First-principles data

* the gas-phase abstraction Ir(MeCp)(chd) + O → Ir(cyclo[CH2CHCHCHCHCH])(MeCp) + OH, chd: 1,3-cyclohexadiene: ωB97M-V//ωB97X-D3(BJ) (remark: this method missed its lab check on transition metals' reaction enthalpies) ΔrH(298 K) -53.5 kJ/mol, ΔG of reaction at 100 °C and 1 bar -65.6 kJ/mol, ΔG of reaction at 200 °C and 1 bar -69.2 kJ/mol, ΔG of reaction at 300 °C and 1 bar -73.1 kJ/mol, ΔG of reaction at 400 °C and 1 bar -77.0 kJ/mol
* HfO2(001) (monoclinic, clean surface), N atom (bonded to 2 O of the surface) of reacted NF3 (split into N (on O) and 3 × F (on Hf)), surface coverage 0.95 nm⁻²: r2SCAN+rVV10 (remark: the surface is metastable, as it has a lower form; other products may be lower) shortest N–O bond length to the surface 1.23 angstrom, longest N–O(surf) bond length 1.28 angstrom, height above the topmost non-hydrogen atom of the adsorbate-free surface 1.1 angstrom
* bare Mo(110), band of the skeletal bend at N bonded to two C and two Mo (mixed with the rock of CH3 bonded to N; symmetric Mo-N stretch of N bonded to two C and two Mo; one mode per cell) at the reacting site before the step NMe2* → NMe* + CH3* (earlier: NMe2 is adsorbed alone), 1.1 nm² cell: r2SCAN+rVV10 (remark: such values missed their lab check in r2SCAN+rVV10) vibrational frequency in the harmonic approximation 514 1/cm, harmonic vibrational frequency upon H-to-D isotopic substitution 439 1/cm
* TiN (Fm-3m), ordered alloy with Si on 1 of 8 Ti sites, neutral Ti7SiN8 cell of symmetry Fm-3m, in tension along [100], other stresses relaxed: PBEsol (remark: not checked against measurements; earlier instabilities weren't tested; the pure host has one before its peak) theoretical tensile strength, taken at the first true-stress peak 33.4 GPa, nominal tensile strain at the stress maximum 11.2 %, Δσ_ideal/σ_ideal(pure host) -6.0 %
* a-InGaZnO (In:Ga:Zn = 3:1:1), In atom (with a share of the trapped electrons; neighbours O at 2.10, 2.13, 2.21 and 2.22 Å; nearest metal Zn at 3.00 Å; 1.62 Å from the defect) at an O vacancy (charge 0; the missing O was bonded to 2 In and 2 Zn; nearest metals In at 1.6 Å, In at 1.8 Å, Zn at 2.3 Å, Zn at 2.5 Å and Zn at 3.2 Å): r2SCAN ΔSCF (remark: not checked against measurements; a learned potential made the glass; includes a lasting rearrangement of the glass) EB(In 3d) − ⟨EB(In 3d, defect-free film)⟩ -0.40 eV
* O on C's site near the interface of SiO2 on the polar faces of 4H-SiC, 3.6 Å into the 4H-SiC from interface 2, the C face, (000-1), of 4H-SiC against SiO2, at a site bonded to 4 Si: HSE06 (remark: one site in one model) total spin magnetization in charge state +2 0.00 μB, distance from the O atom to its nearest bonded neighbor, Si, in the +2 charge state 1.877 angstrom, net atomic charge on the O atom from IAO population analysis, charge state +2 -0.78 e
* a-InGaZnO (In:Ga:Zn = 4:1:1), O atom (bonded to 4 In; 3.41 Å from the defect) at an O vacancy (charge 0; the missing O was bonded to 4 In; nearest metals In at 1.6 Å, In at 1.9 Å, In at 2.0 Å, In at 2.7 Å and In at 3.6 Å): HSE06 on r2SCAN geometries (remark: such values missed their lab check; a learned potential made the glass) electric quadrupole coupling constant C_Q of the O-17 nucleus 3.75 MHz
* gas-phase formation of MoH2(O)2 and HBr from MoH(O)2Br and H2 by protonolysis: ωB97M-V//ωB97X-D3(BJ) (remark: this method missed its lab check on transition metals' reaction enthalpies) ΔrH(298 K) 136.2 kJ/mol, ΔG of reaction at 100 °C and 1 bar 130.0 kJ/mol, ΔG of reaction at 200 °C and 1 bar 128.6 kJ/mol, ΔG of reaction at 300 °C and 1 bar 127.5 kJ/mol, ΔG of reaction at 400 °C and 1 bar 126.5 kJ/mol
* non-crystalline Ga-Zn oxide of metal composition Ga:Zn = 1:1, Ga atom (bonded to 4 O; 3.94 Å from the defect) at an O vacancy holding one H (charge -1; as H on metal; the missing O was bonded to 1 Ga and 2 Zn; nearest metals Zn at 1.5 Å, Zn at 2.1 Å, Ga at 2.7 Å, Ga at 2.9 Å and Ga at 3.4 Å): LAK on r2SCAN geometries (remark: such values missed their lab check; a learned potential made the glass; metals trap two of the electrons) ⁷¹Ga quadrupole coupling constant (C_Q) 15.1 MHz
* quartz (SiO2) (P3221), complex formed by an O monovacancy and a C dopant on a Si site, total magnetic moment 0 μB for q = 0 and 1 μB for q = -1, metastable configuration at q = -1: HISS (remark: this method missed its lab check) (-1/0) charge transition level above the VBM 8.17 eV, (-1/0) charge transition level below the CBM 0.81 eV
* non-crystalline In-Ga oxide of metal composition In:Ga = 1:1, Ga atom (bonded to 4 O; 2.65 Å from the defect) at interstitial H (charge -1; as H on metal; nearest metals Ga at 1.7 Å, In at 1.8 Å, Ga at 2.7 Å, In at 3.1 Å and Ga at 3.3 Å): r2SCAN (remark: not checked against measurements; a learned potential made the glass; usually not the lowest form at this charge; includes a lasting rearrangement of the glass; without the cell's charged background, about 0.2 eV higher per unit of positive charge; with the core hole its sign may differ) initial-state Ga 1s binding energy relative to the average for gallium in the defect-free film 0.49 eV, initial-state chemical shift of the Ga 1s XPS binding energy from the same atom's defect-free value 0.27 eV
* one Co adatom on strained Ti(0001) (εxx = εyy = +1.5%): PBEsol (remark: the same calculation in r2SCAN+rVV10 missed its lab check on metal adatoms; functionals disagree on its spin; one such structure, met by chance) adsorption energy relative to the gas-phase atom after incorporation into or restructuring of the surface -6.200 eV
* redox couple [TiF(OH)3(H2O)2] + H⁺ + e⁻ ⇌ [TiF(OH)2(H2O)3] (aq): LC-ωPBE-D3(BJ)/SMD//B3LYP-D4 with no outer waters (remark: the same calculation in ωB97M-V/SMD missed its lab check; the method's mean absolute error on like measurements is 0.44 V) standard reduction potential vs. SHE -0.20 V
* non-crystalline In-Zn oxide of metal composition In:Zn = 1:3, random O atom, pristine structure: r2SCAN with a full core hole (remark: such values missed their lab check; a learned potential made the glass) site-averaged O K-edge NEXAFS centroid for the 13 atoms with a first coordination shell of 2 In and 2 Zn (528–548 eV window, 1 eV broadening, calibrated to the experimental peak position of ZnO) 538.35 eV, site-averaged O K-edge NEXAFS centroid for the 4 atoms with a first coordination shell of 3 In and 1 Zn (528–548 eV window, 1 eV broadening, calibrated to the experimental peak position of ZnO) 538.34 eV, site-averaged O K-edge NEXAFS centroid for the 22 atoms with a first coordination shell of 1 In and 3 Zn (528–548 eV window, 1 eV broadening, calibrated to the experimental peak position of ZnO) 538.55 eV, 9-site mean of the normalised first moment M1/M0 of the O K-edge XAS for absorbers bonded to 4 Zn (528–548 eV integration window, 1 eV broadening, calibrated against the measured ZnO peak) 538.67 eV
* reaction of Rh(hfac)(CO)2 with Al(CH3)2Cl in the gas phase to give RhCl(CO)2 and Al(hfac)(CH3)2, hfac: hexafluoroacetylacetonate: ωB97X-D3(BJ) r(Rh–O) of the reacting bond in the first reactant 2.05 angstrom, first-reactant Mayer bond order for the Rh–O bond that undergoes reaction 0.74, atomic charge of Rh in the first reactant from Hirshfeld population analysis 0.25 e, Al–Cl bond length (reacting bond, second reactant) 2.11 angstrom, MBO(Al–Cl) for the reacting bond in the second reactant 1.14, Hirshfeld charge of the aluminum atom in the second reactant 0.58 e
* an extra Ge atom in amorphous Ta2O5, charge +4, Fermi level at mid-gap, mean over cells' lowest sites: r2SCAN (remark: not checked against measurements; a learned potential made the glass) dissolution energy relative to bulk Ge -1.25 eV, E_sol vs. isolated Ge atom -5.13 eV
* a-CaMgSi2O6, reaction Ca-O + NH3 → Ca-NH2 + H-O of one molecule with one Ca-O bond, one 2.31 Å Ca–O bond picked for a low transition state and a low product, attacked Ca bonded to 6 O, leaving O bonded to 1 Si and 2 Ca at 108° and 132° to the bond: r2SCAN+rVV10 (remark: barely checked against measurements; a learned potential made the glass; other bonds change too; probably about 0.2 eV too low, to judge by coupled cluster on molecules; the search is unsure in glasses with a metal; the attacked bond doesn't fully break) TS energy (relative to the isolated molecule and bare glass) 0.60 eV
* non-crystalline In-Ga oxide of metal composition In:Ga = 1:5, Ga atom (bonded to 4 O; to 5 O without the defect; 2.36 Å from the defect) at an O vacancy holding two H (charge 0; as two H on metals; the missing O was bonded to 1 In and 2 Ga; nearest metals Ga at 2.0 Å, In at 2.0 Å, Ga at 2.4 Å, Ga at 3.0 Å and Ga at 3.2 Å): r2SCAN (remark: such values missed their lab check; a learned potential made the glass) ⁷¹Ga quadrupole coupling constant (C_Q) 41.6 MHz, electric-field-gradient (EFG) asymmetry η 0.34
* 4H-SiC (P63mc), complex formed by a Si-on-C antisite defect and a Mg dopant on a Si site, 4H polytype, charge +1, spin 1/2, on the hexagonal site of Si and the quasi-cubic site of C, about Cs symmetry, nucleus: Si with 3 C at 1.86 to 1.89 Å and 1 Si at 2.47 Å, 2.47 Å from the atom with the most spin, mean of 2 alike: r2SCAN on HSE06 geometries (remark: this charge is never the stable one; the isotropic part lacks core polarization) A_iso(²⁹Si) -113 MHz, ²⁹Si dipolar hyperfine coupling T (A∥ = a_iso + 2T) -22.2 MHz
* deprotonation of [GaF3(H2O)3] to [GaF3(OH)(H2O)2]⁻ and H⁺ in aqueous solution: r2SCAN-D4/SMD//B3LYP-D4 with 12 explicit outer waters (remark: the same calculation in ωB97M-V/SMD missed its lab check; the method's mean absolute error on like measurements is 2.6 log units) −log Ka at 25 °C 5.5
* reaction Rh(acac)(cod)* + O* → Rh(cyclo[CCH2CH2CHCHCH2CH2CH])(acac)* + OH* on Rh(211), acac: acetylacetonate, cod: 1,5-cyclooctadiene: harmonic transition-state theory on RPBE//rev-vdW-DF2 lg(kf/s⁻¹) at 200 °C, site-normalised, unit coverages 0.9
* Ge(100)-(2×1) with the dangling bond of every dimer atom saturated by one H, surface Ge atom (bonded to 3 Ge, and to Zn of the adsorbate; 0.1 Å above the adsorbate-free surface's top heavy atom) beside the adsorbed product of the step Ge-H* + ZnEt2 → Ge-ZnEt* + C2H6, surface coverage 0.78 nm⁻²: HSE06 ΔSCF on r2SCAN+rVV10 geometries (remark: its lab check passed, but had no case like this; a 3p hole stands in for the 3d one; the product may have lower forms) Ge 3d5/2 BE (vs. E_vac of the adsorbate-free surface, one-point calibration to experiment) 33.52 eV, germanium 3d5/2 core-electron binding energy shift (ΔCEBE) from the same level in the substrate -0.19 eV
* Ga7AlAs8 (F-43m), Mg on Al's site, an ordered alloy, in the growth that favours it most, with chemical potentials relative to the elements of -1.28 eV for Mg and -1.19 eV for Al: r2SCAN with HSE06 band edges + a hydrogenic model with r2SCAN's band mass (remark: not checked against measurements) defect formation energy of the 0 charge state for EF at the valence band edge 1.12 eV
* amorphous AlF3, reaction Al(NH3)2* + 3 F* → Al vacancy + AlF3(NH3)2(g) at a top Al atom (originally bonded to 5 F), surface area of 1.39 nm² per cell: rev-vdW-DF2//r2SCAN+rVV10 (remark: not checked against measurements; one site of one small amorphous model) desorption energy of the etching product 3.41 eV
* interstitial O2 in amorphous Ga-Zn-O (Ga:Zn = 1:2): HSE06 (remark: a learned potential made the glass; not checked against measurements, and a related check on crystals missed) standard deviation of the effective electron-electron correlation energy U over near-void sites 0.27 eV
* ferroelectric LiTaO3, Pd dopant on a Ta site, optimal growth conditions for doping, Pd at -0.08 eV and Ta at -8.51 eV on a chemical-potential scale where the pure elements are 0: r2SCAN with HSE06 band edges (remark: an unsure finite-size correction; not checked against measurements) defect formation energy of the -5 charge state for EF at the valence band edge 21.19 eV
* cubic ordered Mg0.25Zn0.75Se (P-43m), Zr dopant on a Zn site, ordered alloy: HSE06 (remark: less sure for a partly filled d or f shell; the host's gap may be too narrow) (+1/+2) charge transition level above the VBM 1.41 eV, (+1/+2) charge transition level below the CBM 1.23 eV, (0/+1) charge transition level above the VBM 2.45 eV, (0/+1) charge transition level below the CBM 0.19 eV
* adsorbed Ru monomer at a type-B step (triangular microfacet) on Pd(111): transition-state theory on PBEsol (remark: the same calculation in r2SCAN+rVV10 missed its lab check on barriers; the adatom is metastable, as it's lower once it enters or rearranges the surface) jump rate per path over the step edge to the lower terrace at 25 °C 1.3 s⁻¹, jump rate per path over the step edge to the lower terrace at 100 °C 370 s⁻¹, jump rate per path over the step edge to the lower terrace at 250 °C 240000 s⁻¹, jump rate per path over the step edge to the lower terrace at 400 °C 8.5e+06 s⁻¹
* h-BN (P63/mmc), complex formed by a N monovacancy and a Be dopant on a B site, at the measured lattice, charge -1, spin 1/2, about C2v symmetry, nucleus: Be with 2 N at 1.58 Å, part of the defect, 2.23 Å from the atom with the most spin: PBEsol on HSE06 geometries isotropic part of the beryllium-9 hyperfine coupling tensor 0.31 MHz, dipolar hyperfine coupling constant T of ⁹Be (A∥ = a_iso + 2T) -0.72 MHz, net spin within the atom's Voronoi cell 0.086 electrons
* hexagonal TaN (P-62m), Sc solute, element-rich limits at μi = μi(pure element) or where a vacancy formation energy reaches zero, other compounds neglected: optB86b-vdW on r2SCAN geometries (remark: the same calculation in r2SCAN missed its lab check; may not be converged with the cell's size; this route is in doubt) equilibrium activation energy for diffusion by the Ta vacancy mechanism, relative to its most stable site (Ta-rich limit) 7.00 eV, activation energy for Ta-vacancy-mediated diffusion at equilibrium under N-rich conditions, referenced to the most stable site 4.31 eV
* a-InGaZnO (In:Ga:Zn = 2:3:1), O atom (of a hydroxyl; neighbours Ga at 1.91 Å (which has 4 O), Ga at 1.98 Å (5 O), In at 2.50 Å (6 O); H at 0.983 Å; 0.98 Å from the defect) at interstitial H (charge +1; as a hydroxyl; nearest metals Ga at 2.4 Å, Ga at 2.5 Å, Ga at 2.8 Å, Ga at 2.8 Å and In at 3.2 Å), broadened by 1 eV, energy scale aligned to the experimental peak of ZnO: r2SCAN with half a core hole (remark: such values missed their lab check; a learned potential made the glass) E_onset (O K-edge, σ = 0.25 Mb) 534.75 eV, O K-edge XAS centroid (528–548 eV) 540.65 eV, O K-edge XANES peak energy (peak 1 of 3) 536.0 eV, O K-edge XAS peak position (peak 2 of 3) 537.6 eV, energy of the 3rd of 3 absorption maxima at the oxygen K edge 541.1 eV
* (Ca, W) co-doped monoclinic ZrO2 (P21/c) with 3.12% Ca and 3.12% W on the cation sites, fully relaxed, single Zr30CaWO64 SQS: r2SCAN+rVV10 orientationally averaged static dielectric constant, clamped cell 20.3, lowest principal static dielectric constant at constant strain 16.4, intermediate principal static dielectric constant (strain-clamped) 21.5, largest principal static dielectric constant at fixed strain 23.1